Calculated properties

Formula	Space group	System	Theory	Remark	Result
aqueous cleavage of the Si-C bond of SiF3-CH2Cl (a cluster model of a low-k film, as made or after a plasma) by F⁻	-	1 M etchant, 3 more waters treated explicitly, associative channel	PBE0-D3(BJ)/SMD//B3LYP-D4	this method missed its lab check	ΔG for forming the first intermediate, an adduct, from the separate reactants at 25 °C -21.1 kJ/mol; relative free energy of TS2 at 25 °C (Si-O bond formation, separated reactants taken as zero) 0.1 kJ/mol; Gibbs energy ΔG of the 2nd intermediate (addition complex) relative to the infinitely separated reactants at 25 °C -4.8 kJ/mol; Gibbs energy of the third transition state relative to the separated reactants (Si-C breaking and H transfer, 25 °C) 90.4 kJ/mol; relative Gibbs energy of the post-reaction complex (25 °C, separated reactants as zero) -120.5 kJ/mol
gas-phase MgH⁺ production via e⁻ + MgH(NiPr2) → MgH⁺ + NiPr2 + 2e⁻	-	-	CCSD(T)//ωB97X-D3(BJ)	not checked against measurements	thermodynamic threshold (T = 0 K) 10.14 eV
Ir(111) + 15.7 O/nm² (adsorbed on the bare surface)	-	removal of one surface atom as IrO(g), 0.76 nm² surface cell	rev-vdW-DF2//r2SCAN+rVV10	not checked against measurements; a rebuilt layer, which a real surface needn't reach; an upper bound	energy required for removal at the least strongly held site found, any ligands being taken from the surface 6.44 eV
loss of CH3CH(CH2)CH3 from cyclopentadienyl Al(CH3CH(CH2)CH3)2(Cp)* to give Al(CH3CH(CH2)CH3)(Cp)* and CH3CH(CH2)CH3* on the Al termination of NiAl(100)	-	-	r2SCAN+rVV10//rev-vdW-DF2	this method puts whole depositions too far uphill; a bond is so stretched that an adsorbate may be little more than its pieces; an adsorbate's ring lies on the surface, and has nearly left its metal	reaction energy E_rxn, non-interacting separate adsorbates -0.44 eV
β-gallium(III) oxide	C2/m, #12	Ti_Ga–N_O, 0 charge state, O site with CN = 3 and Ga site with CN = 6, Cs symmetry	RPBE at r2SCAN's lattice	-	N–Ti bond length at the defect 1.796 Å
polar o-HfO2 with 3.12% of the cations replaced by Be and 1.56% of the O sites left vacant as compensation	-	on a (001) polar-phase template at 0% epitaxial strain, in its own energetically favored orientation, one Hf31BeO63 quasirandom configuration	r2SCAN+rVV10	not checked against measurements	calculated band gap (counting any defect levels) 4.2 eV
AlSb (space group F-43m) doped with 2.7×10²⁰ cm⁻³ C occupying 1.56% of the Al sublattice	-	periodic impurity array (q = 0), undoped r2SCAN+rVV10 latt. params., w/o SOC	DFT (r2SCAN)	not checked against measurements	doping-induced valence band edge shift (aligned at the host cores) 0.005 eV; unfolded spectral weight of the valence band maximum 98 %; C-projected weight of the valence-band edge 0.3 %; conduction-band shift ΔE_c relative to the undoped crystal, aligned at the host cores -0.007 eV; retained spectral weight at the conduction band minimum (CBM) 89 %; carbon character of the conduction band edge 2.8 %
the reaction Si3H8* → SiH3SiH2* + SiH3* on Si-terminated PtSi(011) (axes b < a < c) precovered with 6.3 Cl per nm²	-	1.58 nm² cell	rev-vdW-DF2	this method missed its lab check on clean surfaces' barriers; the clean surface was searched harder than the layer	ΔΔE_TS (covered − clean, each vs. gas phase) 1.36 eV
yttrium (Y)	P63/mmc, #194	cleavage on the (0001) plane, cleaved between atomic layers spaced 2.85 Å apart	DFT (r2SCAN)	a lower, probably false magnetic state was set aside	rigid-body separation energy E_sep at a crack opening of 0.15 Å 0.027 J m-2; rigid-body separation energy E_sep at a crack opening of 0.3 Å 0.095 J m-2; rigid-body separation energy E_sep at a crack opening of 0.45 Å 0.188 J m-2; rigid-body separation energy E_sep at a crack opening of 0.6 Å 0.291 J m-2; rigid-body separation energy E_sep at a crack opening of 0.8 Å 0.434 J m-2; rigid-body separation energy E_sep at a crack opening of 1.05 Å 0.636 J m-2
the reaction SiH3Cl* → SiH3* + Cl* on Si-terminated MnP-type RhSi(011) (axes b < a < c) precovered with 10.1 F per nm²	-	1.58 nm² cell	rev-vdW-DF2	this method missed its lab check on clean surfaces' barriers; the surface itself rearranges; the layer rearranges into a lower form than its reference; an adsorbed state may be short-lived; the layer has a lower arrangement that the search missed; the barrier may be too high, as the path starts above the reactants' lowest state; counts from the reactant's rearranged layer; the top may be too high, as its layer is in a higher form than the reactant's; may include a further rebuilding of the surface; a lower path, on which other bonds change too, may exist; DFT didn't follow the whole path	activation energy from the adsorbed reactant 3.40 eV
4H-silicon carbide	-	Ir_i center, 4H polytype, charge +2, spin 1/2, about Cs symmetry, nucleus: Si with 4 C at 1.85 to 1.94 Å, 2.68 Å from the atom with the most spin	PBEsol on HSE06 geometries	this charge is never the stable one; sensitive to the k-mesh; the isotropic part lacks core polarization	²⁹Si isotropic hyperfine coupling constant -31.9 MHz; ²⁹Si anisotropic hyperfine parameter b (with A∥ = a + 2b) -1.43 MHz
HZO (HfZrO4)	Pc, #7	Si_Hf–N_O, polar orthorhombic phase, Hf and Zr in alternate (001) planes, charge +2, spin 1/2, on the O site with 2 Hf and 2 Zr at a mean 2.19 Å, about C1 symmetry, nucleus: Zr with 6 O at 2.00 to 2.17 Å and 1 N at 2.39 Å, 2.39 Å from the atom with the most spin	PBEsol on HSE06 geometries	the isotropic part lacks core polarization	b(⁹¹Zr) (axial hf coupling, A∥ = a + 2b) 0.31 MHz
amorphous Al2O3 with 7.2 OH per nm²	-	O atom (bonded to C and Hf, and to Al of the surface) of intact adsorbed Hf(OtBu)4, coverage 0.45 per nm²	r2SCAN ΔSCF on r2SCAN+rVV10 geometries	its lab check passed, but had no case like this; one small patch, and a learned potential made the glass; the surface is metastable, as it has a lower form; partly dissociated, with a bond stretched by over 18%; a bond of the surface opens	BE(O 1s) relative to E_vac of the surface prior to adsorption (single-line experimental calibration) 536.32 eV; O 1s binding energy shift relative to the substrate peak 0.29 eV; O 1s BE shift from the substrate line (initial-state part only) 0.33 eV; core-hole screening contribution to the O 1s BE shift relative to the substrate signal -0.04 eV
Zr_Ru defect 4.6 Å below the Ru(10-10) surface	-	-	rev-vdW-DF2	this method missed its lab check on pure metals	formation energy of substitutional Zr on the Ru site (referenced to the elemental solids) -0.42 eV
reaction Cu(dmap)2* → Cu(CH3N(CH3)CH2C(CH3)O)(dmap)* + H* on Al/Cu-terminated η2-CuAl(001) (axes b < c < a)	-	dmap: 1-dimethylamino-2-propoxide	optB88-vdW//rev-vdW-DF2	this method puts whole depositions too far uphill	reaction energy E_rxn, non-interacting separate adsorbates 0.63 eV
the aqueous conversion of [Ba(C6H5O7)(H2O)5]⁻ (distorted dodecahedral, singlet, ligand bound by 1 alcohol OH and 2 carboxyl O, protonated at coordinated alcohol O) to [Ba(C6H5O7)(H2O)6]⁻ (capped square antiprismatic, singlet, ligand bound by 3 carboxyl O, protonated at alcohol O)	-	balanced by liquid water; ligand, in any protonation state: citrate	r2SCAN-D4/SMD//B3LYP-D4 with no outer waters	not checked against measurements	standard Gibbs energy change (ΔG°, 25 °C) 27.4 kJ/mol